First-principles data

[r2SCAN] wurtzite GaN (P63mc), B on Ga's site next to P on N's site, charge 0, Cs symmetry, local vibrational mode: the 6th highest of 7, in a phonon gap (remark: its lab check passed, but had no case like this): ¹¹B→¹⁰B isotope shift of the harmonic frequency for the defect's B atom = 4.0 cm⁻¹
[r2SCAN] bixbyite yttrium(III) oxide, nearest-neighbor V_{O}–Al_{Y} pair, charge +2, C1 symmetry, local vibrational mode: the 2nd highest of 3, mostly of atoms other than the defect's Al (remark: its lab check passed, but had no case like this; the structure may be metastable in r2SCAN; may lie within the host's longitudinal optical band): harmonic wavenumber shift Δν for ¹⁸O-for-¹⁶O substitution at one oxygen atom 1.83 Å from the defect's aluminum = -14.9 cm⁻¹
[r2SCAN] cubic scandium(III) oxide (#206), nearest-neighbor H_{i}–Al_{Sc} pair, charge +1, C1 symmetry, local vibrational mode: the 3rd highest of 3, a bend or wag of H across its bond to O: harmonic wavenumber shift Δν for ¹⁸O-for-¹⁶O substitution at one oxygen atom 0.99 Å from the defect's hydrogen = -1.4 cm⁻¹
[r2SCAN] 4H-carborundum (#186), nearest-neighbor C_{i}–As_{Si} pair, 4H polytype, charge -1, C1 symmetry, local vibrational mode: the 2nd highest of 2: Δω_harm (¹²C→¹³C at defect C) = -17.5 cm⁻¹, change in harmonic wavenumber when one carbon-12 atom 1.45 Å from the defect's carbon is replaced by carbon-13 = -12.2 cm⁻¹